ωB97M-V//ωB97X-D3(BJ) predicts that the gas-phase ion-pair formation e⁻ + SnCl2(NH2) → SnCl(NH2)⁺ + Cl⁻ + e⁻ (remark: not checked against measurements) has a thermochemical reaction threshold ΔE(0 K) of 7.38 eV.

ωB97M-V//ωB97X-D3(BJ) predicts that the gas-phase dissociative ionization e⁻ + Ir(Me-amd)(C2H4)2 → Ir(Me-amd)(C2H4)⁺ + C2H4 + 2 e⁻ (Me-amd: N,N'-dimethylacetamidinato) (remark: not checked against measurements) has a thermochemical reaction threshold ΔE(0 K) of 8.26 eV.

ωB97M-V//ωB97X-D3(BJ) predicts that the gas-phase dissociative ionization e⁻ + ZrCl3(NHtBu) → ZrCl2(NHtBu) + Cl⁺ + 2 e⁻ (remark: not checked against measurements) has a thermochemical reaction threshold ΔE(0 K) of 18.00 eV.

PBE0-D3(BJ)//ωB97X-D3(BJ) gives the gas-phase ion-pair formation e⁻ + CuCl(C2Me2) → Cu(C2Me2)⁺ + Cl⁻ + e⁻ (C2Me2: 2-butyne) (remark: not checked against measurements) a thermochemical reaction threshold ΔE(0 K) of 7.18 eV.

B2GP-PLYP-D3(BJ)//ωB97X-D3(BJ) gives the gas-phase dissociative ionization e⁻ + Sn(tBu) → Sn + tBu⁺ + 2 e⁻ (remark: not checked against measurements; an atom's spin-orbit lowering may be too small) a thermochemical reaction threshold ΔE(0 K) of 8.53 eV.

PBE0-D3(BJ)//ωB97X-D3(BJ) predicts that the formation of the CO⁺/CoBr(CO)2⁻ ion pair in electron collisions with free CoBr(CO)3 molecules (remark: not checked against measurements; a ground state's spin is unsure) has a thermochemical reaction threshold ΔE(0 K) of 13.18 eV.

ωB97M-V//ωB97X-D3(BJ) gives the reaction PdO(OH)(g) + e⁻ → PdO(g) + OH⁻(g) (remark: not checked against measurements) a thermochemical reaction threshold ΔE(0 K) of 0.82 eV.

B2GP-PLYP-D3(BJ)//ωB97X-D3(BJ) predicts that the gas-phase dissociative ionization e⁻ + VS2 → VS⁺ + S + 2 e⁻ (remark: not checked against measurements; spin-contaminated) has a thermochemical reaction threshold ΔE(0 K) of 11.76 eV.